First-principles data

Formula	Space group	System	Theory	Remark	Result
Ni3In2S2 shandite	-	r2SCAN-relaxed structure	LAK	-	G/A (ballistic) across (0001) 0.276 ×10¹⁵ S/m²; G/A (ballistic) across (10-10) 0.430 ×10¹⁵ S/m²; G/A (ballistic) across (11-20) 0.441 ×10¹⁵ S/m²; G/A (ballistic) across (10-11) 0.426 ×10¹⁵ S/m²
orthorhombic TiSi2	Cmcm	off-center substitutional P at the Ti site	PBEsol + defect scattering theory	not checked against measurements	isotropic average of the dilute-limit defect resistivity per at.% 38.2 μΩ cm per at.%
gaseous GeHCl	-	name: chlorogermylene	ωB97M-V//ωB97X-D3(BJ)	-	2S+1 (ground state) 1
NH2/NH-terminated β-Si3N4(0001) with 6.0 NH2 nm⁻² and 6.0 NH nm⁻²	-	C atom (in C4H10AlO; bonded to 3 H and C; one of 2 alike) of the adsorbed product of the step N-H* + AlMe2(OiPr) → N-AlMe(OiPr)* + CH4, adsorbed at an areal density of 0.67/nm²	r²SCAN ΔSCF on r²SCAN+rVV10 geometries	not checked against measurements; the product may have lower forms	C 1s binding energy shift relative to C bonded to 3 H and C in gas-phase AlMe2(OiPr) -1.58 eV; initial-state part of the C 1s shift (relative to C bonded to 3 H and C in gaseous AlMe2(OiPr)) -0.48 eV; final-state (screening) part of the C 1s shift (relative to C bonded to 3 H and C in gaseous AlMe2(OiPr)) -1.10 eV
non-crystalline In-Ga oxide of metal composition In:Ga = 3:1	-	In atom (bonded to 6 O at 2.14 to 2.25 Å), undefected host, quenched structure no. 1	HSE06 on r²SCAN geometries	such values missed their lab check, which had only other elements; a learned potential made the glass	¹¹⁵In NQCC (C_Q) 177 MHz
non-crystalline In-Zn oxide of metal composition In:Zn = 1:2	-	In atom (neighbours O at 2.06, 2.13, 2.14, 2.19 and 2.20 Å; nearest metal Zn at 2.92 Å; 3.22 Å from the defect) at an O vacancy (charge +1; the missing O was bonded to 1 In and 3 Zn; nearest metals Zn at 1.7 Å, In at 1.8 Å, Zn at 2.2 Å, Zn at 2.7 Å and In at 3.2 Å)	HSE06 on r²SCAN geometries	not checked against measurements; a learned potential made the glass; it may ionize in a larger cell; this method's Ga and In couplings were 30 to 70% too small in two measured radicals; the isotropic part lacks core polarization; this form is never the stable one in HSE06	¹¹⁵In hyperfine tensor average (A_xx + A_yy + A_zz)/3 176 MHz; smallest-magnitude principal value of the ¹¹⁵In hyperfine tensor 172 MHz; middle eigenvalue of the In-115 hyperfine matrix (ordered by magnitude) 173 MHz; ¹¹⁵In A-tensor principal value (largest by absolute value) 184 MHz
low-density a-InGaZnO4 (ρ = 4.75 g/cm³)	-	O atom (bonded to 1 In, 1 Ga and 1 Zn; 3.22 Å from the defect) at an O vacancy holding two H (charge +2; as one H on metal and a hydroxyl; the missing O was bonded to 2 In and 1 Zn; nearest metals In at 2.0 Å, Zn at 2.5 Å, Zn at 2.8 Å, Zn at 3.7 Å and Ga at 4.0 Å)	LAK on r²SCAN geometries	such values missed their lab check; a learned potential made the glass; includes a lasting rearrangement of the glass	¹⁷O quadrupolar coupling constant C_Q 5.36 MHz
hydrogen-covered germanium (111) surface	-	reaction SiCl4(g) + H* → SiCl3* + HCl(g) (exchange with a surface group; the two bonds swap partners) at a surface Ge atom, 1.25 nm² simulation cell	HSE06-D3(BJ)//r²SCAN+rVV10	not checked against measurements	ΔE_ads before reaction (negative if bound) -0.39 eV; net reaction energy including product desorption, from separated reactants to separated products 0.07 eV; pre-desorption reaction energy, from separated reactants to adsorbed products -0.17 eV; energy cost of desorbing the gaseous product from the surface 0.24 eV
beta-Ga2O3	C2/m	vacancy of Ga next to interstitial H, charge -1, spin 1/2, on the Ga site with 4 O at a mean 1.84 Å, about Cs symmetry, nucleus: Ga with 6 O at 1.92 to 2.09 Å, 1.98 Å from the atom with the most spin, mean of 2 alike	DD-PBE0 on HSE06 geometries	-	⁶⁹Ga quadrupolar coupling constant C_Q 11.6 MHz; site spin magnetisation (Voronoi-cell integration) -0.007 electrons
cubic NiSi2	Fm-3m	1/2[1-10](111) slip, interlayer gap 1.52 Å at the cut, equibiaxial compressive strain of 2% within the slip plane	DFT (r2SCAN)	not checked against measurements	unstable stacking fault energy γ_usf with relaxation only normal to the slip plane 967 mJ/m²; position of the unstable stacking fault as a fraction of the slip vector (normal relaxation only) 0.43; τ_max (relaxed only along the normal) 12.78 GPa
formation of rearranged OAc⁺ from Al(OAc) by electron impact in the gas phase (other products: Al + 2e⁻)	-	-	B2GP-PLYP-D3(BJ)//ωB97X-D3(BJ)	not checked against measurements	0 K thermochemical threshold energy 12.93 eV
monoclinic HfO2	P21/c	interstitial Ti, net spin 0 μB at charge 0 and 1 μB at charge -1	HISS	the spin is unsure; this method missed its lab check	ε(-1/0) − E_v 5.90 eV; E_c − ε(-1/0) 0.67 eV
gas-phase dissociative electron attachment e⁻ + Ga(allyl)Me2 → GaMe2 + allyl⁻	-	-	ωB97M-V//ωB97X-D3(BJ)	not checked against measurements	0 K thermochemical threshold energy 2.07 eV
dissociative electron attachment to gas-phase GaHFCl yielding H⁻ and GaFCl	-	-	CCSD(T)//ωB97X-D3(BJ)	not checked against measurements	0 K thermochemical threshold energy 2.67 eV
amorphous In-Ga-Zn oxide (In:Ga:Zn = 5:1:6)	-	O atom (neighbours Ga at 1.84 Å (which has 4 O), Zn at 1.95 Å (3 O), In at 2.10 Å (5 O); 2.49 Å from the defect) at an O vacancy holding two H (charge +1; as two H on metals; the missing O was bonded to 4 Zn; nearest metals Zn at 1.8 Å, Zn at 1.9 Å, Zn at 1.9 Å, Zn at 2.1 Å and Ga at 3.5 Å)	HSE06 on r²SCAN geometries	a learned potential made the glass; the structure isn't a minimum in HSE06; this form is never the stable one in HSE06	s-like net spin within the atom's PAW radius 0.002 electrons; atomic p spin population (PAW sphere) 0.031 electrons
Ca/Hf co-substituted wurtzite GaN with cation-site fractions of 12.5% Ca and 12.5% Hf	-	stress-free, single Ga36Ca6Hf6N48 special quasirandom structure, lowest-barrier path found without constraints for polarization reversal in 48 formula units	DFT (r2SCAN)	not checked against measurements	ΔE_sw (switching barrier) 71.7 meV per formula unit